Simulation summary

* LiNa2I3 (space group Cmc21, #36): r2SCAN+rVV10 (remark: without LO-TO splitting) top zone-centre optical mode 284 cm-1
* double perovskite ZrMgLa2O6: DFT-PBEsol (remark: without LO-TO splitting) top zone-centre optical mode 739 cm-1
* RbBO2 (space group R-3m, #166): DFT-r2SCAN (remark: without LO-TO splitting) top zone-centre optical mode 1994 cm-1
* MoK2Se4 (space group Pnma, #62): r2SCAN+rVV10 (remark: without LO-TO splitting) top zone-centre optical mode 367 cm-1
* NbS2Br2 (space group C2/m): r2SCAN+rVV10 (remark: without LO-TO splitting) top zone-centre optical mode 595 cm-1
* SnBa2 (space group Fm-3m, #225): DFT-HSE06 (remark: without LO-TO splitting) top zone-centre optical mode 89 cm-1
* KGeBr3 (space group R3c, #161): r2SCAN+rVV10 (remark: without LO-TO splitting) top zone-centre optical mode 207 cm-1
* Al2YAsSe6 (space group P1, #1): r2SCAN+rVV10 (remark: without LO-TO splitting) top zone-centre optical mode 407 cm-1
* HfRaS3 (space group Pnma, #62): r2SCAN+rVV10 (remark: without LO-TO splitting) top zone-centre optical mode 361 cm-1
* Na2Be3Al2F14 (space group P21): r2SCAN+rVV10 (remark: without LO-TO splitting) top zone-centre optical mode 949 cm-1
* tetragonal BiOCl: r2SCAN+D4 (remark: without LO-TO splitting) top zone-centre optical mode 487 cm-1
* YB3O6 (space group Ibam): DFT-r2SCAN (remark: without LO-TO splitting) top zone-centre optical mode 1418 cm-1
* MgNaPO4 (space group I-4, #82): DFT-r2SCAN (remark: without LO-TO splitting) top zone-centre optical mode 1048 cm-1
* Na3Pb2Cl7 (space group C2/m): r2SCAN+rVV10 (remark: without LO-TO splitting) top zone-centre optical mode 241 cm-1
* CsHfF5 (space group Cmm2): DFT-r2SCAN (remark: without LO-TO splitting) top zone-centre optical mode 597 cm-1
* ScZn2KTe4 (space group C2/m, #12): DFT-r2SCAN (remark: without LO-TO splitting) top zone-centre optical mode 244 cm-1
* TaO(PO4) (space group P4/n): DFT-r2SCAN (remark: without LO-TO splitting) top zone-centre optical mode 1181 cm-1
* NaSnN (space group P63mc): DFT-r2SCAN (remark: without LO-TO splitting) top zone-centre optical mode 539 cm-1
* TaCsF6 (space group R-3, #148): r2SCAN+rVV10 (remark: without LO-TO splitting) top zone-centre optical mode 686 cm-1
* Be2Ru(CN)6 (space group Immm): r2SCAN+rVV10 (remark: without LO-TO splitting) top zone-centre optical mode 2269 cm-1
* K3BC2N2 (space group Cm, #8): DFT-r2SCAN (remark: without LO-TO splitting) top zone-centre optical mode 1934 cm-1
* H-LaBO3: DFT-r2SCAN (remark: without LO-TO splitting) top zone-centre optical mode 1273 cm-1
* ScCuPbS3 (space group C2/m, #12): DFT-r2SCAN (remark: without LO-TO splitting) top zone-centre optical mode 323 cm-1
* AcYCs2S4 (space group R-3m, #166): DFT-r2SCAN (remark: without LO-TO splitting) top zone-centre optical mode 277 cm-1
* Rb2GeIBr3 (space group Cm, #8): DFT-r2SCAN (remark: without LO-TO splitting) top zone-centre optical mode 135 cm-1
* Sm3SbO7 (space group Amm2, #38): DFT-r2SCAN (remark: without LO-TO splitting) top zone-centre optical mode 789 cm-1
* Ti2BiNaO6 (space group R-3, #148): DFT-r2SCAN (remark: without LO-TO splitting) top zone-centre optical mode 839 cm-1
* TaScS4 (space group P2/c, #13): r2SCAN+rVV10 (remark: without LO-TO splitting) top zone-centre optical mode 383 cm-1
* AlHF4 (space group Cccm, #66): DFT-r2SCAN (remark: without LO-TO splitting) top zone-centre optical mode 1578 cm-1
* Au2Se (space group Pn-3m, #224): DFT-r2SCAN (remark: without LO-TO splitting) top zone-centre optical mode 271 cm-1
* NaSi2BO6 (space group I41/a, #88): DFT-r2SCAN (remark: without LO-TO splitting) top zone-centre optical mode 1193 cm-1
* ScLaN2 (space group R-3m, #166): DFT-r2SCAN (remark: without LO-TO splitting) top zone-centre optical mode 554 cm-1